Simulation summary

crystal & space group & case & method & remark & result & experiment \\
\hline
Al1 Cu1 Mg14 O16 & P4/mmm & holes & HSE06 + SOC & - & absolute Seebeck coefficient S(T = 600 K) at doping level N = 1e+18 cm⁻³ 716 μV K⁻¹; absolute Seebeck coefficient S(T = 600 K) at doping level N = 1e+19 cm⁻³ 518 μV K⁻¹; absolute Seebeck coefficient S(T = 600 K) at doping level N = 1e+20 cm⁻³ 318 μV K⁻¹; absolute Seebeck coefficient S(T = 600 K) at doping level N = 1e+21 cm⁻³ 106 μV K⁻¹ & - \\
O7 S1 Te2 & Pmn2$_1$ & - & r2SCAN+rVV10 & - & first moment of the normalized tellurium partial phonon density of states 171 cm^-1; first moment of the normalized sulfur partial phonon density of states 659 cm^-1; first moment of the normalized oxygen partial phonon density of states 464 cm^-1 & - \\
BeSiAsP & I212121 & - & r2SCAN + SOC & - & S$_{undoped}$(600 K) with DOS scattering -566 μV K⁻¹; S$_{undoped}$(900 K) with DOS scattering -378 μV K⁻¹ & - \\
CaNi3(CO3)4 & R32 & at 300 K & r2SCAN+U & - & frequency below which phonons contribute 50% of κ$_L$ in 100 nm grains 108 cm^-1; frequency below which phonons contribute 90% of κ$_L$ in 100 nm grains 219 cm^-1 & - \\
Bi2 Sn2 Te5 & P-3m1 & at a temperature of 300 K & r2SCAN+rVV10 & - & lattice thermal conductivity 1.4 W/mK; κ$_{lat}$ without phonon-isotope scattering 1.5 W/mK; lattice thermal conductivity including grain-boundary scattering (100 nm grains) 1.2 W/mK; lattice heat diffusivity 1.2 mm²/s; isochoric volumetric heat capacity 1.20 MJ/(m³ K); heat-capacity-weighted anharmonic linewidth (% of frequency) 1.8 & - \\
Ba1 H4 Pt1 & Immm & - & r2SCAN & - & average second-order on-site IFC of Ba atoms 65 N/m; average second-order on-site IFC of Pt atoms 366 N/m; average second-order on-site IFC of H atoms 98 N/m & - \\
Ge1 Ho1 Li1 & P-62m & electrons & HSE06 & - & highest power factor normalised by the relaxation time at 300 K 3.5 ×10¹⁰ W/(m K² s); highest power factor normalised by the relaxation time at 600 K 9.9 ×10¹⁰ W/(m K² s); highest power factor normalised by the relaxation time at 900 K 15 ×10¹⁰ W/(m K² s) & - \\
cubic dizirconium carbide & - & - & r2SCAN & - & one-dimensional r.m.s. amplitude of vibration of zirconium atoms at 0 K 0.033 Å; one-dimensional r.m.s. amplitude of vibration of carbon atoms at 0 K 0.054 Å & - \\
Cd1 Cs1 La1 Te3 & Cmcm & - & r2SCAN+rVV10 & - & F$_{vib}$(50 K) 14 meV/atom; F$_{vib}$(100 K) 5 meV/atom; F$_{vib}$(200 K) -29 meV/atom; F$_{vib}$(298 K) -75 meV/atom; F$_{vib}$(600 K) -261 meV/atom; F$_{vib}$(1000 K) -568 meV/atom & - \\
Cu3 Sb1 Se4 & I-42m & - & r2SCAN & - & first moment of the normalized copper partial phonon density of states 122 cm^-1; first moment of the normalized antimony partial phonon density of states 129 cm^-1; first moment of the normalized selenium partial phonon density of states 145 cm^-1 & - \\
Ge1 Na2 O4 Zn1 & Pc & holes & HSE06 + SOC & The holes are so heavy that they may hop rather than move in bands, which the calculation assumes & absolute Seebeck coefficient S(T = 900 K) at doping level N = 1e+18 cm⁻³ 893 μV K⁻¹; absolute Seebeck coefficient S(T = 900 K) at doping level N = 1e+19 cm⁻³ 695 μV K⁻¹; absolute Seebeck coefficient S(T = 900 K) at doping level N = 1e+20 cm⁻³ 496 μV K⁻¹; absolute Seebeck coefficient S(T = 900 K) at doping level N = 1e+21 cm⁻³ 299 μV K⁻¹ & - \\
caesium bromate (CsBrO$_3$) & R3m & - & r2SCAN & - & electronic contribution to the dielectric constant 2.72; ionic dielectric constant 2.84; optical refractive index 1.65; optical birefringence 0.122; R (below E$_g$) 0.060; α$_{el}$ 8.76 Å³ per formula unit & refractive index = 1.601 (hexagonal, at 589 nm, along c) \\